Formula; Symmetry; System; Functional; Remark; Result
Ge; -; Cu_Ge center, net spin 2 μB at charge -1 and 1 μB at charge -2; HSE06 + one-dimensional multiphonon theory; "the spin is unsure; from an extrapolated curve; other routes probably dominate; such values missed their lab check badly, and real capture can be far faster"; "direct multiphonon-emission cross section for conduction-band electron capture at 300 K, q = -1 1.3e-21 cm²; direct multiphonon-emission cross section for conduction-band electron capture at 450 K, q = -1 3.1e-20 cm²; nonradiative electron capture coefficient at 300 K, direct multiphonon emission, for a center initially in charge state -1 3.3e-14 cm³/s; Eσ for electron capture near 300 K, initial charge state q = -1 0.23 eV"
m-HfO2; -; Co_i center, net spin 2 μB at charge +1 and 1 μB at charge 0, in a metastable form at charge +1; r2SCAN + one-dimensional multiphonon theory with HSE06 coupling; "near or past the s-wave limit, so it only shows fast capture; such values missed their lab check badly, and real capture can be far faster"; direct multiphonon-emission cross section for conduction-band electron capture at 300 K, q = +1 1.4e-13 cm²
4H-SiC; P63mc; interstitial H next to interstitial N, net spin 1 μB at charge +1 and 0 μB at charge 0; HSE06 + one-dimensional multiphonon theory; such values missed their lab check badly, and real capture can be far faster; "direct NMP hole capture cross section, 300 K, charge state 0 2.7e-15 cm²; direct NMP hole capture cross section, 150 K, charge state 0 3.8e-15 cm²; direct NMP hole capture cross section, 450 K, charge state 0 2.1e-15 cm²; Cp (300 K, direct multiphonon capture, defect charge q = 0 before capture) 2.4e-08 cm³/s; Ea of the hole-capture cross-section σp(T) around 300 K (initial charge state q = 0) -0.01 eV"
alpha-quartz SiO2; -; K_i center, net spin 0 μB at charge +1 and 1 μB at charge 0; HSE06 + one-dimensional multiphonon theory; "one charge is never the lowest (negative U); one vibration describes it poorly; from an extrapolated curve; other routes probably dominate; such values missed their lab check badly, and real capture can be far faster"; "direct multiphonon-emission cross section for conduction-band electron capture at 300 K, q = +1 3.2e-24 cm²; direct multiphonon-emission cross section for conduction-band electron capture at 450 K, q = +1 1.7e-20 cm²; nonradiative electron capture coefficient at 300 K, direct multiphonon emission, for a center initially in charge state +1 5.4e-17 cm³/s"
beta-Si3N4; -; (P_Si–H_i) defect complex, net spin 1 μB at charge -1 and 0 μB at charge -2; HISS + one-dimensional multiphonon theory with HSE06 coupling; "it has rearranged away from the named sites; one charge is never the lowest (negative U); such values missed their lab check badly, and real capture can be far faster"; direct multiphonon-emission cross section for conduction-band electron capture at 300 K, q = -1 5.2e-19 cm²
wurtzite GaN; P63mc; Mo on Ga's site, net spin 1 μB at charge +2 and 2 μB at charge +1; HSE06 + one-dimensional multiphonon theory; "from an extrapolated curve; other routes probably dominate; such values missed their lab check badly, and real capture can be far faster"; "direct NMP hole capture cross section, 300 K, charge state +1 3.5e-22 cm²; direct NMP hole capture cross section, 150 K, charge state +1 5.1e-23 cm²; direct NMP hole capture cross section, 450 K, charge state +1 1.1e-21 cm²; Cp (300 K, direct multiphonon capture, defect charge q = +1 before capture) 3.5e-15 cm³/s; Ea of the hole-capture cross-section σp(T) around 300 K (initial charge state q = +1) 0.07 eV"
monoclinic ZrO2; P21/c; Mo on Zr's site, net spin 1 μB at charge +1 and 2 μB at charge 0; DD-r2SCAN + one-dimensional multiphonon theory with HSE06 coupling; "the host also self-traps holes; from an extrapolated curve; such values missed their lab check badly, and real capture can be far faster"; direct NMP hole capture cross section, 300 K, charge state 0 3.1e-23 cm²
C; #227; Os_C center, net spin 1 μB at charge +1 and 0 μB at charge 0; DD-r2SCAN + one-dimensional multiphonon theory with HSE06 coupling; "from an extrapolated curve; other routes probably dominate; such values missed their lab check badly, and real capture can be far faster"; direct NMP hole capture cross section, 300 K, charge state 0 2.5e-24 cm²
alpha-Al2O3; R-3c; Ga on Al's site, net spin 1 μB at charge +1 and 0 μB at charge 0; HSE06 + one-dimensional multiphonon theory; "from an extrapolated curve; such values missed their lab check badly, and real capture can be far faster"; "direct NMP hole capture cross section, 300 K, charge state 0 5.7e-18 cm²; direct NMP hole capture cross section, 150 K, charge state 0 6.2e-19 cm²; direct NMP hole capture cross section, 450 K, charge state 0 2.7e-17 cm²; Cp (300 K, direct multiphonon capture, defect charge q = 0 before capture) 4.5e-11 cm³/s; Ea of the hole-capture cross-section σp(T) around 300 K (initial charge state q = 0) 0.10 eV"
AlN; -; N_Al center, net spin 1 μB at charge +3 and 0 μB at charge +2, in a metastable form at charge +2; DD-r2SCAN + one-dimensional multiphonon theory with HSE06 coupling; "the repulsion is overstated; such values missed their lab check badly, and real capture can be far faster"; direct NMP hole capture cross section, 300 K, charge state +2 1e-20 cm²
zircon-type HfSiO4; -; V_Si center, net spin 4 μB at charge +2 and 3 μB at charge +1, in a metastable form at charge +1; HSE06 + one-dimensional multiphonon theory; "the same atoms are lower as another defect; depends on where the coupling is taken; such values missed their lab check badly, and real capture can be far faster"; "direct NMP hole capture cross section, 300 K, charge state +1 8.3e-23 cm²; direct NMP hole capture cross section, 150 K, charge state +1 2.6e-24 cm²; direct NMP hole capture cross section, 450 K, charge state +1 4.6e-22 cm²; Cp (300 K, direct multiphonon capture, defect charge q = +1 before capture) 5.1e-16 cm³/s; Ea of the hole-capture cross-section σp(T) around 300 K (initial charge state q = +1) 0.12 eV"
Si; -; Ta_Si center, net spin 1 μB at charge 0 and 2 μB at charge -1; DD-r2SCAN + one-dimensional multiphonon theory with HSE06 coupling; "other routes probably dominate; such values missed their lab check badly, and real capture can be far faster"; direct multiphonon-emission cross section for conduction-band electron capture at 300 K, q = 0 8.5e-24 cm²